Relaxed structures from a DFT study of these cases:
- a Ga vacancy with added 2 H near the interface of Al2O3 on GaN(0001)
- a Ga vacancy near the interface of Al2O3 on GaN(0001)

They can include metastable forms and reference structures, such as a clean host or a free molecule. Learned potentials proposed many of the starting structures, and made any amorphous part.

A periodic cell (Al52Ga74H6N75O79, charge +4, net moment 1 μB), relaxed in r2SCAN:
286
Lattice="11.4785 0 0 -0.4415 11.47 0 -0.3313 -0.3754 23.6772" pbc="T T T"
N 0.826 10.081 0.046
N 8.761 2.457 0.115
N 2.542 4.008 0.098
N 7.885 5.491 0.051
N 0.36 1.696 0.191
N 10.977 4.79 0.151
N 4.776 6.269 0.171
N 7.006 8.553 0.175
N 6.568 0.182 0.267
N 1.716 7.071 0.265
N 10.075 7.838 0.29
N 3.972 9.382 0.257
N 9.181 10.896 0.256
Ga 5.19 1.493 0.704
Ga 2.18 2.197 0.715
Ga 7.373 3.738 0.69
Ga 10.493 3.011 0.78
Ga 4.331 4.479 0.759
Ga 1.249 5.255 0.819
Ga 9.594 6.01 0.819
Ga 6.578 6.755 0.788
Ga 3.515 7.582 0.833
Ga 0.367 8.351 0.845
Ga 2.595 10.639 0.78
Ga 10.983 11.351 0.78
Ga 8.328 0.739 0.866
Ga 8.72 9.095 0.892
Ga 5.731 9.84 0.883
N 5.194 1.472 2.689
N 2.119 2.229 2.684
N 10.503 2.998 2.73
N 7.398 3.754 2.686
N 4.312 4.52 2.722
N 2.551 10.653 2.732
N 10.958 11.403 2.732
N 8.298 0.716 2.792
N 1.232 5.296 2.759
N 9.613 6.048 2.767
N 6.534 6.816 2.75
N 3.443 7.593 2.774
N 0.36 8.363 2.782
N 8.734 9.121 2.82
N 5.667 9.884 2.811
Ga 5.641 3.249 3.342
Ga 6.517 0.22 3.386
Ga 3.438 0.972 3.355
Ga 0.357 1.728 3.35
Ga 8.727 2.512 3.373
Ga 2.553 4.007 3.358
Ga 10.943 4.778 3.377
Ga 7.838 5.525 3.362
Ga 4.764 6.303 3.364
Ga 1.679 7.077 3.395
Ga 10.063 7.835 3.392
Ga 6.97 8.594 3.424
Ga 3.878 9.386 3.384
Ga 0.8 10.152 3.394
Ga 9.187 10.915 3.401
N 6.502 0.229 5.343
N 3.412 0.99 5.324
N 0.333 1.748 5.318
N 8.716 2.511 5.337
N 5.624 3.276 5.308
N 2.525 4.038 5.325
N 10.92 4.794 5.337
N 7.826 5.561 5.323
N 4.737 6.343 5.328
N 1.643 7.099 5.359
N 10.05 7.86 5.362
N 6.955 8.634 5.382
N 3.849 9.408 5.351
N 0.776 10.174 5.352
N 9.171 10.929 5.365
Ga 7.384 3.782 5.948
Ga 4.296 4.552 5.923
Ga 9.588 6.064 5.935
Ga 6.506 6.837 5.949
Ga 3.413 7.62 5.947
Ga 0.333 8.398 5.949
Ga 11.374 -0.019 5.97
Ga 8.267 0.729 5.966
Ga 5.174 1.503 5.951
Ga 2.088 2.261 5.963
Ga 10.482 3.011 5.955
Ga 1.198 5.307 5.955
Ga 8.73 9.145 5.97
Ga 5.615 9.921 5.966
Ga 2.535 10.69 5.974
N -0.109 0.003 7.949
N 8.252 0.718 7.943
N 5.149 1.522 7.91
N 2.064 2.293 7.94
N 10.463 3.018 7.925
N 7.374 3.8 7.912
N 4.275 4.588 7.879
N 1.155 5.339 7.947
N 9.567 6.084 7.906
N 6.486 6.87 7.907
N 3.361 7.649 7.931
N 5.586 9.941 7.938
N 0.319 8.453 7.952
N 8.743 9.155 7.97
N 2.506 10.717 7.962
Ga 8.689 2.512 8.528
Ga 5.591 3.308 8.502
Ga 2.527 4.082 8.517
Ga 10.851 4.799 8.545
Ga 7.797 5.589 8.53
Ga 4.706 6.373 8.489
Ga 1.594 7.133 8.474
Ga 10.062 7.838 8.465
Ga 6.931 8.666 8.486
Ga 6.462 0.267 8.567
Ga 3.397 1.038 8.57
Ga 0.31 1.778 8.589
Ga 3.818 9.43 8.55
Ga 0.757 10.233 8.569
Ga 9.177 10.967 8.56
N 5.563 3.354 10.442
N 4.645 6.45 10.426
N 6.995 8.709 10.428
N 6.408 0.31 10.546
N 3.359 1.083 10.544
N 8.664 2.496 10.482
N 2.522 4.153 10.487
N 10.784 4.77 10.528
N 7.766 5.616 10.502
N 10.298 7.706 10.533
N 3.766 9.462 10.528
N 0.296 1.804 10.583
N 1.274 7.175 10.556
O 0.794 10.455 10.627
N 9.251 10.959 10.551
N 0.146 7.912 10.945
Ga 8.8 9.165 10.948
Ga 7.33 3.791 11.033
Ga 1.077 5.268 11.027
Ga 6.437 6.925 11.045
Ga 2.064 2.38 11.147
Ga 10.384 2.998 11.138
Ga 4.308 4.664 11.073
Ga 5.62 9.963 11.074
Ga 8.211 0.725 11.158
Ga 5.083 1.644 11.207
Ga 3.375 7.708 11.176
H 0.37 8.88 11.207
Ga 2.574 10.804 11.208
Ga 9.489 5.974 11.291
Ga -0.14 0.113 11.362
H 8.297 0.551 12.686
O 6.524 7.332 12.822
O 8.846 8.966 12.8
O 7.247 3.395 12.852
O 4.705 4.818 12.908
O 0.943 5.195 12.853
O 5.364 9.944 12.906
O 4.603 2.075 12.998
O 1.763 2.649 12.957
O 3.769 7.505 12.952
O 10.321 3.036 13.073
O 9.008 6.112 13.107
O 2.582 10.898 13.141
O 0.027 0.135 13.421
H 8.955 9.759 13.35
Al 8.075 7.588 13.68
Al 5.568 3.387 13.757
Al 0.416 3.709 13.785
Al 5.283 8.292 13.846
Al 8.643 2.901 13.875
O 0.282 7.987 13.918
Al 3.954 6.032 13.976
Al 4.21 10.765 13.968
Al 0.823 6.402 14.132
Al 1.651 -0.214 14.255
Al 2.873 2.565 14.351
O 8.627 1.266 14.675
Al 10.219 0.412 14.815
O -0.38 5.245 14.914
Al 9.264 5.7 14.935
O 2.414 6.085 14.871
O 6.938 8.516 14.863
O 4.144 3.677 15.035
O 4.271 9.363 15.018
O 5.257 0.546 15.052
O 5.07 6.807 15.06
O 9.385 7.54 15.111
Al 10.76 8.833 15.061
O 9.419 10.153 15.083
O 6.658 2.893 15.17
O 8.967 3.968 15.186
O 2.39 1.055 15.283
O 1.359 3.285 15.275
Al 6.954 1.093 15.5
O 0.748 10.094 15.465
O 7.483 5.821 15.685
Al 7.949 9.522 15.928
O 10.904 1.292 16.194
Al 6.479 7.215 16.154
Al 7.471 4.082 16.316
O 7.055 10.939 16.323
Al 1.09 1.996 16.553
Al 2.406 6.408 16.615
Al 4.627 0.85 16.721
Al -0.225 4.968 16.695
Al 4.083 9.093 16.718
Al 4.387 3.953 16.777
O 2.559 8.178 16.822
O -0.547 8.583 16.867
Al 1.102 9.221 16.973
O 0.803 6.216 17.133
O 6.268 1.397 17.207
O 9.654 5.752 17.165
O 7.962 8.256 17.162
O 3.83 2.338 17.313
Al 9.569 7.536 17.33
O -0.018 3.383 17.446
O 5.991 4.411 17.42
O 5.33 7.972 17.362
O 3.327 5.194 17.492
O 3.968 10.721 17.478
Al 9.95 2.208 17.607
O 8.629 3.455 17.653
Al 7.304 0.23 17.928
O 8.884 0.865 18.177
O 1.585 1.338 18.168
O 1.575 9.807 18.57
Al 9.068 4.832 18.693
Al 3.323 2.304 19.052
Al 5.126 7.644 19.099
O 9.952 7.562 19.093
O 5.976 10.826 19.182
Al 1.562 -0.064 19.287
O 10.599 2.096 19.349
O 2.125 3.659 19.33
Al 5.909 4.595 19.26
Al 0.317 3.401 19.409
O 10.733 4.923 19.415
Al 2.968 5.286 19.415
O 3.821 8.819 19.399
O 8.651 10.137 19.437
Al 4.17 10.651 19.411
O -0.599 10.916 19.399
O 4.699 5.989 19.476
O 1.743 6.648 19.533
Al 9.882 0.451 19.605
O 3.471 0.578 19.624
O 4.799 3.255 19.688
O 7.607 5.053 19.669
Al 10.2 9.264 19.738
Al -0.107 6.642 19.84
Al 2.05 8.424 19.76
O 6.564 8.073 19.936
Al 7.081 9.695 19.911
O 0.28 8.534 20.355
O 1.684 -0.295 21.178
O 9.273 0.638 21.326
O 6.755 2.099 21.315
O 0.536 3.564 21.312
O 3.075 5.095 21.318
O 4.098 10.636 21.353
O 3.416 2.278 21.548
O 5.844 4.758 21.51
O 10.794 6.267 21.545
Al 5.259 2.932 21.589
O 9.006 3.829 21.579
O 2.256 8.636 21.555
O 9.838 9.201 21.604
Al 3.254 0.458 21.715
Al 7.636 5.087 21.691
O 8.034 6.867 21.713
O 7.135 9.787 21.674
O 4.903 7.629 21.758
Al 8.357 2.125 21.91
Al 2.241 3.623 21.899
Al 6.677 8.045 21.918
Al 0.74 9.57 21.854
Al 10.637 4.488 21.962
Al 4.508 5.887 21.984
Al 9.634 7.469 22.149
Al 3.837 9.034 22.104
Al 8.683 10.5 22.121
H 0.013 1.313 22.846
H 6.264 -0.238 22.923
H 1.39 6.716 22.921
N 3.13 0.515 23.673
N 5.279 2.869 23.653

A periodic cell (Al52Ga74H6N75O79, charge +4, net moment 1 μB), relaxed in r2SCAN:
286
Lattice="11.4785 0 0 -0.4415 11.47 0 -0.3313 -0.3754 23.6772" pbc="T T T"
N 7.88 5.489 0.05
N 0.818 10.071 0.04
N 8.758 2.456 0.116
N 2.538 4.01 0.09
N 0.354 1.695 0.192
N 10.969 4.786 0.163
N 4.767 6.265 0.169
N 6.997 8.55 0.175
N 3.957 9.375 0.247
N 6.561 0.182 0.259
N 1.706 7.067 0.268
N 10.064 7.837 0.302
N 9.177 10.893 0.259
Ga 5.182 1.492 0.702
Ga 2.172 2.2 0.716
Ga 7.368 3.737 0.694
Ga 10.487 3.007 0.794
Ga 4.324 4.477 0.763
Ga 1.243 5.253 0.828
Ga 9.586 6.008 0.833
Ga 6.57 6.752 0.791
Ga 3.504 7.578 0.838
Ga 2.585 10.638 0.777
Ga 10.981 11.348 0.784
Ga 8.32 0.738 0.866
Ga 0.359 8.349 0.857
Ga 8.71 9.094 0.903
Ga 5.718 9.841 0.875
N 5.183 1.477 2.681
N 2.11 2.236 2.682
N 10.496 3.004 2.737
N 7.389 3.759 2.685
N 4.302 4.522 2.719
N 6.526 6.818 2.747
N 2.539 10.658 2.724
N 10.953 11.407 2.732
N 8.29 0.723 2.788
N 1.225 5.3 2.762
N 9.606 6.053 2.776
N 3.434 7.595 2.771
N 0.35 8.365 2.786
N 8.726 9.126 2.826
N 5.655 9.889 2.799
Ga 5.631 3.253 3.344
Ga 6.507 0.225 3.38
Ga 3.427 0.976 3.354
Ga 0.35 1.732 3.359
Ga 8.719 2.519 3.377
Ga 2.544 4.013 3.368
Ga 10.938 4.785 3.392
Ga 7.831 5.531 3.37
Ga 4.755 6.306 3.366
Ga 1.671 7.081 3.407
Ga 10.057 7.841 3.408
Ga 6.955 8.599 3.42
Ga 3.867 9.391 3.381
Ga 0.791 10.152 3.404
Ga 9.18 10.924 3.4
N 6.492 0.243 5.332
N 3.397 0.998 5.318
N 0.323 1.758 5.324
N 8.71 2.528 5.338
N 5.612 3.286 5.306
N 2.513 4.049 5.329
N 10.915 4.811 5.35
N 7.822 5.573 5.327
N 4.73 6.348 5.321
N 3.837 9.42 5.335
N 1.637 7.108 5.359
N 10.042 7.872 5.378
N 6.938 8.645 5.37
N 0.762 10.175 5.355
N 9.16 10.947 5.357
Ga 5.158 1.511 5.946
Ga 7.371 3.794 5.948
Ga 4.283 4.563 5.93
Ga 6.495 6.847 5.945
Ga 11.367 -0.013 5.974
Ga 8.255 0.745 5.959
Ga 2.079 2.272 5.97
Ga 10.477 3.028 5.965
Ga 1.196 5.327 5.986
Ga 9.581 6.076 5.952
Ga 3.407 7.631 5.952
Ga 0.336 8.399 5.983
Ga 8.709 9.165 5.953
Ga 5.598 9.935 5.955
Ga 2.522 10.695 5.978
N 11.356 0.011 7.946
N 8.237 0.749 7.932
N 5.128 1.53 7.901
N 2.054 2.301 7.945
N 10.459 3.05 7.94
N 7.357 3.818 7.907
N 4.261 4.597 7.884
N 9.56 6.111 7.942
N 6.486 6.883 7.898
N 3.379 7.666 7.901
N 8.703 9.194 7.947
N 5.573 9.967 7.919
N 1.156 5.361 7.962
N 0.311 8.446 7.98
N 2.487 10.719 7.952
Ga 10.025 7.898 8.417
Ga 8.68 2.541 8.517
Ga 5.573 3.312 8.492
Ga 2.513 4.092 8.537
Ga 7.781 5.601 8.536
Ga 4.702 6.389 8.49
Ga 6.898 8.684 8.463
Ga 3.808 9.439 8.542
Ga 9.158 10.995 8.539
Ga 6.449 0.285 8.553
Ga 3.378 1.032 8.57
Ga 0.3 1.785 8.586
Ga 10.865 4.834 8.564
Ga 1.636 7.16 8.6
Ga 0.741 10.227 8.601
N 5.543 3.329 10.435
N 4.704 6.43 10.422
N 6.904 8.728 10.412
N 6.405 0.336 10.534
N 3.338 1.059 10.544
N 8.666 2.543 10.466
N 2.511 4.123 10.524
N 7.734 5.596 10.507
N 1.643 7.136 10.521
N 3.772 9.471 10.513
N 9.212 11.003 10.536
N 0.273 1.806 10.582
N 10.819 4.831 10.593
N 10.087 7.75 10.611
O 0.783 10.506 10.56
Ga 7.294 3.781 11.027
Ga 4.31 4.662 11.033
Ga 1.131 5.414 10.956
Ga 8.592 9.302 10.975
Ga 8.192 0.789 11.143
Ga 2.045 2.359 11.135
Ga 10.391 3.022 11.122
Ga 6.432 6.928 11.051
Ga 3.361 7.68 11.135
Ga 5.554 10.001 11.059
Ga 5.049 1.629 11.19
N -0.376 8.121 11.193
Ga 2.534 10.759 11.184
Ga -0.141 0.085 11.325
Ga 9.418 5.924 11.322
H 8.295 0.637 12.671
O 7.212 3.352 12.844
O 6.589 7.368 12.824
O 8.848 9.007 12.799
O 4.712 4.78 12.906
O 1.134 5.133 12.942
O 3.93 7.582 12.906
O 5.418 10.025 12.912
O 4.558 2.031 13.006
O 1.744 2.626 12.971
H 2.057 4.837 12.988
O 10.286 2.974 13.065
O 8.98 6.093 13.132
O 2.578 10.884 13.136
O 0.023 0.116 13.435
H 9.03 9.769 13.372
Al 8.127 7.611 13.688
Al 5.55 3.33 13.761
Al 0.347 3.581 13.832
Al 5.367 8.374 13.83
Al 8.594 2.838 13.874
Al 4.137 6.128 13.887
Al 4.208 10.789 13.955
O 0.351 7.869 14.055
Al 1.205 11.214 14.243
Al 2.902 2.488 14.33
Al 0.886 6.334 14.497
O 8.624 1.209 14.695
Al 10.234 0.39 14.824
O 11.037 5.066 14.793
O 2.635 6.024 14.774
Al 9.24 5.648 14.92
O 6.999 8.542 14.871
O 4.316 9.387 15.015
O 5.246 0.544 15.079
O 4.166 3.558 15.057
O 5.161 6.847 15.072
O 9.418 7.498 15.129
Al 10.804 8.788 15.092
O 9.462 10.126 15.123
O 6.67 2.849 15.163
O 8.922 3.922 15.176
O 2.376 1.015 15.286
O 1.362 3.255 15.293
Al 6.952 1.059 15.52
O 0.763 10.066 15.473
O 7.519 5.802 15.772
Al 7.982 9.536 15.96
O 10.906 1.301 16.195
Al 6.543 7.237 16.176
Al 7.46 4.042 16.328
O 7.051 10.922 16.364
O 0.887 6.224 16.493
Al 2.601 6.41 16.506
Al 1.119 1.947 16.561
Al -0.182 4.892 16.598
Al 4.629 0.838 16.748
Al 4.136 9.107 16.71
Al 4.378 3.89 16.782
O 2.624 8.162 16.817
O -0.502 8.544 16.909
Al 1.146 9.192 16.965
O 6.27 1.392 17.227
O 9.773 5.728 17.152
O 7.991 8.243 17.166
Al 9.593 7.506 17.308
O 3.81 2.301 17.361
O 5.976 4.357 17.422
O 5.364 7.979 17.373
O 0.02 3.385 17.468
O 3.309 5.149 17.479
O 3.976 10.709 17.497
Al 9.964 2.2 17.616
O 8.653 3.456 17.654
Al 7.305 0.232 17.961
O 8.889 0.867 18.188
O 1.563 1.293 18.173
O 1.584 9.78 18.567
Al 9.096 4.836 18.684
Al 3.347 2.292 19.115
O 9.928 7.529 19.091
Al 5.132 7.635 19.104
O 5.97 10.822 19.205
Al 1.559 -0.094 19.288
O 2.131 3.643 19.341
Al 5.918 4.586 19.256
O 10.61 2.087 19.355
Al 0.323 3.393 19.425
O 10.755 4.926 19.421
Al 2.959 5.278 19.395
O 4.689 5.976 19.442
O 1.68 6.624 19.383
O 3.816 8.793 19.405
O 8.642 10.127 19.423
Al 4.165 10.628 19.426
O -0.603 10.889 19.403
Al 9.889 0.44 19.61
O 3.467 0.555 19.637
O 7.619 5.054 19.647
O 4.818 3.245 19.705
Al 2.04 8.396 19.735
Al 10.183 9.242 19.727
Al -0.142 6.641 19.88
O 6.566 8.065 19.943
Al 7.079 9.688 19.921
O 0.268 8.5 20.343
O 1.683 -0.331 21.174
O 9.277 0.629 21.326
O 6.761 2.093 21.314
O 0.531 3.564 21.318
O 3.053 5.121 21.297
O 4.082 10.61 21.357
O 3.399 2.275 21.519
O 5.843 4.764 21.498
O 2.242 8.579 21.535
Al 5.269 2.928 21.597
O 9.004 3.826 21.576
O 10.782 6.26 21.569
O 9.837 9.19 21.598
Al 3.243 0.443 21.716
Al 7.635 5.086 21.698
O 8.029 6.863 21.714
O 4.899 7.617 21.749
O 7.139 9.779 21.679
Al 8.36 2.119 21.914
Al 2.237 3.63 21.896
Al 6.672 8.04 21.926
Al 0.731 9.539 21.852
Al 10.63 4.478 21.982
Al 4.5 5.881 21.989
Al 3.817 9.007 22.097
Al 8.686 10.493 22.128
Al 9.62 7.467 22.168
H 0.002 1.314 22.847
H 6.258 -0.236 22.915
H 1.38 6.714 22.925
N 5.272 2.869 23.643
N 3.121 0.516 23.666

A periodic cell (Al52Ga74H6N75O79, charge +1, net moment 2 μB), relaxed in r2SCAN:
286
Lattice="11.4785 0 0 -0.4415 11.47 0 -0.3313 -0.3754 23.6772" pbc="T T T"
N 7.857 5.505 0.039
N 0.791 10.094 0.033
N 8.739 2.465 0.109
N 2.524 4.018 0.073
N 10.949 4.794 0.128
N 6.958 8.561 0.149
N 6.535 0.182 0.224
N 0.334 1.697 0.185
N 4.741 6.273 0.164
N 3.899 9.372 0.188
N 1.679 7.072 0.253
N 10.039 7.84 0.302
N 9.15 10.895 0.289
Ga 5.157 1.492 0.669
Ga 2.155 2.207 0.694
Ga 7.354 3.745 0.674
Ga 4.308 4.478 0.75
Ga 2.541 10.638 0.74
Ga 8.295 0.742 0.847
Ga 10.472 3.016 0.767
Ga 1.221 5.253 0.799
Ga 9.571 6.011 0.806
Ga 6.549 6.758 0.769
Ga 3.476 7.581 0.818
Ga 0.339 8.366 0.834
Ga 5.665 9.838 0.819
Ga 10.964 11.347 0.791
Ga 8.677 9.091 0.888
N 5.185 1.457 2.658
N 2.111 2.219 2.664
N 10.501 2.986 2.717
N 7.395 3.742 2.672
N 4.306 4.504 2.711
N 1.228 5.278 2.742
N 6.527 6.799 2.728
N 2.54 10.638 2.705
N 10.954 11.39 2.735
N 8.285 0.708 2.773
N 9.611 6.027 2.755
N 3.436 7.575 2.755
N 0.354 8.344 2.77
N 8.721 9.103 2.809
N 5.648 9.87 2.755
Ga 3.431 0.955 3.33
Ga 0.355 1.715 3.349
Ga 5.639 3.23 3.328
Ga 6.506 0.2 3.359
Ga 8.727 2.499 3.365
Ga 2.548 3.991 3.356
Ga 10.943 4.761 3.38
Ga 7.837 5.512 3.355
Ga 4.762 6.285 3.356
Ga 1.673 7.057 3.39
Ga 10.057 7.815 3.384
Ga 6.952 8.581 3.397
Ga 3.87 9.371 3.36
Ga 0.795 10.128 3.393
Ga 9.177 10.9 3.383
N 6.519 0.198 5.311
N 3.425 0.961 5.291
N 0.351 1.717 5.309
N 8.743 2.487 5.324
N 5.643 3.243 5.291
N 2.541 4.002 5.317
N 10.948 4.763 5.335
N 7.848 5.532 5.308
N 4.761 6.305 5.313
N 1.667 7.058 5.345
N 10.064 7.822 5.341
N 6.965 8.601 5.341
N 3.872 9.37 5.312
N 0.786 10.124 5.342
N 9.183 10.9 5.33
Ga 8.29 0.699 5.95
Ga 5.188 1.466 5.936
Ga 7.407 3.753 5.942
Ga 4.314 4.516 5.926
Ga 9.612 6.03 5.949
Ga 6.534 6.81 5.945
Ga 3.438 7.585 5.944
Ga 5.637 9.886 5.948
Ga 2.558 10.652 5.943
Ga 11.385 -0.057 5.962
Ga 2.106 2.222 5.969
Ga 10.511 2.982 5.975
Ga 1.226 5.273 5.982
Ga 0.347 8.338 5.967
Ga 8.742 9.113 5.95
N -0.083 -0.06 7.916
N 8.3 0.686 7.907
N 5.181 1.47 7.885
N 2.099 2.228 7.938
N 10.523 2.978 7.944
N 7.416 3.757 7.894
N 4.309 4.532 7.876
N 9.614 6.025 7.902
N 6.551 6.832 7.895
N 3.433 7.595 7.901
N 0.353 8.336 7.949
N 8.765 9.118 7.902
N 5.638 9.899 7.899
N 2.556 10.658 7.889
N 1.219 5.282 7.96
Ga 6.518 0.222 8.537
Ga 8.739 2.471 8.526
Ga 5.637 3.253 8.489
Ga 7.85 5.54 8.548
Ga 4.778 6.319 8.482
Ga 10.06 7.806 8.518
Ga 6.985 8.637 8.504
Ga 3.87 9.389 8.524
Ga 0.8 10.13 8.516
Ga 3.43 0.96 8.565
Ga 0.351 1.692 8.62
Ga 2.567 4.006 8.559
Ga 10.916 4.77 8.589
Ga 1.685 7.07 8.551
Ga 9.2 10.899 8.562
N 5.633 3.274 10.415
N 4.796 6.341 10.412
N 9.822 7.685 10.44
N 6.992 8.69 10.443
N 0.886 10.339 10.437
N 6.499 0.27 10.487
N 3.415 0.976 10.526
N 8.738 2.469 10.465
N 2.59 4.022 10.536
N 7.815 5.536 10.518
N 1.752 7.025 10.545
N 3.868 9.407 10.475
N 9.229 10.903 10.522
N 0.349 1.664 10.624
N 10.893 4.76 10.58
H 1.055 7.691 10.886
Ga 7.386 3.722 11.048
Ga 10.465 2.936 11.135
Ga 4.388 4.573 11.06
Ga 1.216 5.244 11.115
Ga 6.533 6.889 11.068
Ga 3.538 7.624 11.087
Ga 8.765 9.155 11.115
Ga 5.65 9.952 11.053
Ga 8.283 0.694 11.164
Ga 5.17 1.544 11.154
Ga 2.124 2.245 11.208
Ga 2.606 10.67 11.218
Ga -0.086 -0.164 11.32
Ga 9.535 5.97 11.313
H 8.335 0.613 12.697
O 6.643 7.417 12.83
O 4.818 1.9 12.932
O 7.304 3.347 12.867
O 4.828 4.764 12.899
O 1.073 5.06 12.94
O 3.938 7.541 12.882
O 9.168 8.949 12.924
O 5.378 10.021 12.876
O 1.813 2.448 13.055
O 10.353 2.959 13.064
O 9.042 6.117 13.146
O -0.193 10.69 13.083
O 2.579 10.841 13.1
H 1.218 8.347 13.497
O 0.401 7.833 13.597
Al 5.599 3.278 13.744
Al 8.199 7.687 13.68
Al 0.447 3.56 13.795
Al 5.356 8.41 13.812
Al 8.697 2.872 13.88
Al 4.144 6.079 13.877
Al 4.197 10.898 13.926
Al 10.583 9.265 14.118
Al 1.586 -0.223 14.317
Al 0.882 6.232 14.312
Al 2.804 2.452 14.553
O 2.617 6.109 14.748
O 8.607 1.307 14.75
O -0.41 5.034 14.807
Al 9.296 5.683 14.926
O 7.006 8.646 14.856
O 5.489 0.476 15.04
O 4.123 3.579 14.998
O 5.161 6.883 15.039
O 4.27 9.422 14.967
O 0.355 0.869 15.116
O 9.617 7.593 15.107
O 2.983 0.798 15.236
O 6.609 2.961 15.241
O 8.894 3.977 15.193
O 9.456 10.263 15.25
O 0.747 9.774 15.284
Al 10.109 0.537 15.38
O 1.339 3.187 15.379
Al 6.986 1.172 15.612
O 7.546 5.935 15.728
Al 7.964 9.662 15.97
Al 6.533 7.338 16.142
Al 7.423 4.197 16.315
O 0.795 6.447 16.377
Al 4.455 0.855 16.519
Al 2.53 6.497 16.466
Al 0.608 1.983 16.645
Al -0.153 4.993 16.593
O 7.234 11.103 16.575
Al 4.331 3.95 16.731
Al 4.077 9.17 16.661
O 10.298 1.47 16.849
O 2.581 8.22 16.842
Al 1.01 9.181 16.902
O 9.798 5.817 16.993
Al 9.619 7.595 17.008
O 7.983 8.288 17.098
O 6.116 1.443 17.23
O 3.785 2.375 17.312
O 5.325 8.055 17.347
O 5.899 4.513 17.384
O 3.212 5.206 17.43
O 10.823 8.833 17.436
O 0.021 3.559 17.548
O 3.948 10.757 17.459
O 8.497 3.826 17.788
Al 7.116 0.372 18.1
O 1.47 1.357 18.092
Al 9.524 2.449 18.062
O 1.565 9.87 18.495
Al 9.056 5.358 18.712
O 8.47 1.179 18.782
Al 3.339 2.34 19.026
O 9.682 7.23 19.015
Al 5.064 7.679 19.069
Al 10.256 9.279 19.113
Al 1.512 -0.012 19.215
Al 5.884 4.649 19.216
O 1.615 6.641 19.343
O 8.667 10.111 19.335
O 5.881 10.782 19.255
O -0.645 10.998 19.3
Al 0.299 3.462 19.413
O 2.132 3.668 19.372
Al 2.905 5.326 19.367
O 4.628 6.015 19.418
O 3.729 8.802 19.414
Al 4.064 10.648 19.366
O 10.55 2.186 19.515
O 10.693 4.959 19.479
O 3.382 0.613 19.605
Al 1.926 8.443 19.645
Al 9.85 0.481 19.685
O 4.821 3.274 19.689
O 7.526 5.217 19.711
Al -0.229 6.671 19.847
O 6.494 8.089 19.935
Al 7.101 9.684 19.866
O 0.104 8.5 20.088
O 1.566 -0.279 21.138
O 6.728 2.084 21.348
O 0.523 3.622 21.321
O 3.011 5.172 21.291
O 3.954 10.617 21.319
O 9.315 0.623 21.415
O 3.396 2.298 21.542
O 5.792 4.783 21.531
O 2.03 8.629 21.464
Al 5.244 2.944 21.577
O 8.952 3.861 21.582
O 10.778 6.326 21.579
O 7.232 9.761 21.633
Al 3.152 0.463 21.678
Al 7.594 5.137 21.66
O 8.015 6.925 21.73
O 4.821 7.649 21.738
O 10.014 9.264 21.741
Al 0.465 9.59 21.765
Al 8.345 2.133 21.899
Al 2.226 3.658 21.862
Al 10.595 4.522 21.925
Al 6.624 8.072 21.891
Al 4.461 5.907 21.98
Al 3.651 9.002 22.013
Al 9.617 7.533 22.157
Al 8.753 10.477 22.151
H -0.021 1.301 22.841
H 6.242 -0.221 22.88
H 1.346 6.725 22.91
N 3.088 0.522 23.647
N 5.257 2.875 23.647
